- tetragonal Ga3Pt4Ca2Si [P-4m2, no. 115]: r²SCAN Fermi-level DOS projected onto Ca 3d orbitals (per eV per Ca atom) 0.41, Fermi-level DOS projected onto Pt 5d orbitals (per eV per Pt atom) 0.25, Fermi-level DOS projected onto Ga 4s orbitals (per eV per Ga atom) 0.068, Fermi-level DOS projected onto Ga 4p orbitals (per eV per Ga atom) 0.45, Fermi-level DOS projected onto Si 3p orbitals (per eV per Si atom) 0.57
- Ti3IrGa2 [C2/c]: r²SCAN Fermi-level DOS projected onto Ti 3d orbitals (per eV per Ti atom) 1.08, Fermi-level DOS projected onto Ir 5d orbitals (per eV per Ir atom) 0.43, Fermi-level DOS projected onto Ga 4s orbitals (per eV per Ga atom) 0.022, Fermi-level DOS projected onto Ga 4p orbitals (per eV per Ga atom) 0.15
- monoclinic CuFeSb6 [C2/m, no. 12]: r²SCAN Fermi-level DOS projected onto Fe 3d orbitals (per eV per Fe atom) 0.68, Fermi-level DOS projected onto Cu 3d orbitals (per eV per Cu atom) 0.19, Fermi-level DOS projected onto Sb 5s orbitals (per eV per Sb atom) 0.040, Fermi-level DOS projected onto Sb 5p orbitals (per eV per Sb atom) 0.25
- tetragonal Zn9Cu4Ba [I4/mcm, no. 140]: r²SCAN Fermi-level DOS projected onto Ba 5d orbitals (per eV per Ba atom) 0.90, Fermi-level DOS projected onto Cu 3d orbitals (per eV per Cu atom) 0.091, Fermi-level DOS projected onto Zn 3d orbitals (per eV per Zn atom) 0.008
- cubic CoMoTi2 [Fm-3m, no. 225]: r²SCAN Fermi-level DOS projected onto Ti 3d orbitals (per eV per Ti atom) 0.53, Fermi-level DOS projected onto Mo 4d orbitals (per eV per Mo atom) 0.99, Fermi-level DOS projected onto Co 3d orbitals (per eV per Co atom) 1.02
- SrRuPdSn2 [P4/nmm]: r²SCAN Fermi-level DOS projected onto Sr 4d orbitals (per eV per Sr atom) 0.34, Fermi-level DOS projected onto Ru 4d orbitals (per eV per Ru atom) 0.89, Fermi-level DOS projected onto Pd 4d orbitals (per eV per Pd atom) 0.26, Fermi-level DOS projected onto Sn 5s orbitals (per eV per Sn atom) 0.059, Fermi-level DOS projected onto Sn 5p orbitals (per eV per Sn atom) 0.45
- CaPt2Ge3 [C2/m]: r²SCAN Fermi-level DOS projected onto Ca 3d orbitals (per eV per Ca atom) 0.23, Fermi-level DOS projected onto Pt 5d orbitals (per eV per Pt atom) 0.23, Fermi-level DOS projected onto Ge 4s orbitals (per eV per Ge atom) 0.063, Fermi-level DOS projected onto Ge 4p orbitals (per eV per Ge atom) 0.29
- cubic SnSc3 [Pm-3m, no. 221]: r²SCAN Fermi-level DOS projected onto Sc 3d orbitals (per eV per Sc atom) 0.70, Fermi-level DOS projected onto Sn 5s orbitals (per eV per Sn atom) 0.004, Fermi-level DOS projected onto Sn 5p orbitals (per eV per Sn atom) 0.16
- tetragonal Al6AuCa [P4/mmm, no. 123]: r²SCAN Fermi-level DOS projected onto Ca 3d orbitals (per eV per Ca atom) 0.12, Fermi-level DOS projected onto Au 5d orbitals (per eV per Au atom) 0.016, Fermi-level DOS projected onto Al 3p orbitals (per eV per Al atom) 0.15
- orthorhombic Cu2Si [Immm, no. 71]: r²SCAN Fermi-level DOS projected onto Cu 3d orbitals (per eV per Cu atom) 0.089, Fermi-level DOS projected onto Si 3p orbitals (per eV per Si atom) 0.28
- orthorhombic Al2GaCuLa [Imm2, no. 44]: r²SCAN Fermi-level DOS projected onto La 5d orbitals (per eV per La atom) 0.52, Fermi-level DOS projected onto La 4f orbitals (per eV per La atom) 0.060, Fermi-level DOS projected onto Cu 3d orbitals (per eV per Cu atom) 0.065, Fermi-level DOS projected onto Ga 4s orbitals (per eV per Ga atom) 0.030, Fermi-level DOS projected onto Ga 4p orbitals (per eV per Ga atom) 0.19, Fermi-level DOS projected onto Al 3p orbitals (per eV per Al atom) 0.19
- NbPd14Au [P4/mmm]: r²SCAN Fermi-level DOS projected onto Nb 4d orbitals (per eV per Nb atom) 0.29, Fermi-level DOS projected onto Pd 4d orbitals (per eV per Pd atom) 0.87, Fermi-level DOS projected onto Au 5d orbitals (per eV per Au atom) 0.13
- tetragonal Zn2NbTi9 [P4/mmm, no. 123]: r²SCAN Fermi-level DOS projected onto Ti 3d orbitals (per eV per Ti atom) 1.20, Fermi-level DOS projected onto Nb 4d orbitals (per eV per Nb atom) 0.62, Fermi-level DOS projected onto Zn 3d orbitals (per eV per Zn atom) 0.022
- VTe2 [C2/m]: r2SCAN+rVV10 Fermi-level DOS projected onto V 3d orbitals (per eV per V atom) 0.84, Fermi-level DOS projected onto Te 5s orbitals (per eV per Te atom) 0.008, Fermi-level DOS projected onto Te 5p orbitals (per eV per Te atom) 0.27
- monoclinic BiPt2Pd8 [C2/m, no. 12]: r²SCAN Fermi-level DOS projected onto Pd 4d orbitals (per eV per Pd atom) 0.98, Fermi-level DOS projected onto Pt 5d orbitals (per eV per Pt atom) 1.64, Fermi-level DOS projected onto Bi 6s orbitals (per eV per Bi atom) 0.11, Fermi-level DOS projected onto Bi 6p orbitals (per eV per Bi atom) 0.25
- monoclinic Pt4Y3La2 [P2_1/c, no. 14]: r²SCAN Fermi-level DOS projected onto La 5d orbitals (per eV per La atom) 1.02, Fermi-level DOS projected onto La 4f orbitals (per eV per La atom) 0.13, Fermi-level DOS projected onto Y 4d orbitals (per eV per Y atom) 0.88, Fermi-level DOS projected onto Pt 5d orbitals (per eV per Pt atom) 0.12
- Cr5MnIr6 [Immm]: r²SCAN Fermi-level DOS projected onto Cr 3d orbitals (per eV per Cr atom) 1.12, Fermi-level DOS projected onto Mn 3d orbitals (per eV per Mn atom) 0.60, Fermi-level DOS projected onto Ir 5d orbitals (per eV per Ir atom) 0.82
- Sr2RuPdN [P4/mmm]: r²SCAN Fermi-level DOS projected onto Sr 4d orbitals (per eV per Sr atom) 0.40, Fermi-level DOS projected onto Ru 4d orbitals (per eV per Ru atom) 1.07, Fermi-level DOS projected onto Pd 4d orbitals (per eV per Pd atom) 0.28, Fermi-level DOS projected onto N 2p orbitals (per eV per N atom) 0.21
- MoPt2GeSi2 [Pmc21]: r²SCAN Fermi-level DOS projected onto Mo 4d orbitals (per eV per Mo atom) 0.46, Fermi-level DOS projected onto Pt 5d orbitals (per eV per Pt atom) 0.12, Fermi-level DOS projected onto Ge 4s orbitals (per eV per Ge atom) 0.014, Fermi-level DOS projected onto Ge 4p orbitals (per eV per Ge atom) 0.10, Fermi-level DOS projected onto Si 3p orbitals (per eV per Si atom) 0.12
- rock-salt YSb [Fm-3m]: r2SCAN+rVV10 Fermi-level DOS projected onto Y 4d orbitals (per eV per Y atom) 0.13, Fermi-level DOS projected onto Sb 5s orbitals (per eV per Sb atom) 0.00, Fermi-level DOS projected onto Sb 5p orbitals (per eV per Sb atom) 0.084
- tetragonal Al10Cr2Ca [P4/nmm, no. 129]: r²SCAN Fermi-level DOS projected onto Ca 3d orbitals (per eV per Ca atom) 0.24, Fermi-level DOS projected onto Cr 3d orbitals (per eV per Cr atom) 0.89, Fermi-level DOS projected onto Al 3p orbitals (per eV per Al atom) 0.21
- cubic AgNi4Zr [F-43m, no. 216]: r²SCAN Fermi-level DOS projected onto Zr 4d orbitals (per eV per Zr atom) 0.26, Fermi-level DOS projected onto Ni 3d orbitals (per eV per Ni atom) 0.75, Fermi-level DOS projected onto Ag 4d orbitals (per eV per Ag atom) 0.029
- orthorhombic GaPtRh [Pnma, no. 62]: r²SCAN Fermi-level DOS projected onto Rh 4d orbitals (per eV per Rh atom) 0.92, Fermi-level DOS projected onto Pt 5d orbitals (per eV per Pt atom) 0.39, Fermi-level DOS projected onto Ga 4s orbitals (per eV per Ga atom) 0.035, Fermi-level DOS projected onto Ga 4p orbitals (per eV per Ga atom) 0.11
- hexagonal AlAg3Ca [P6_3/mmc, no. 194]: r²SCAN Fermi-level DOS projected onto Ca 3d orbitals (per eV per Ca atom) 0.45, Fermi-level DOS projected onto Ag 4d orbitals (per eV per Ag atom) 0.051, Fermi-level DOS projected onto Al 3p orbitals (per eV per Al atom) 0.61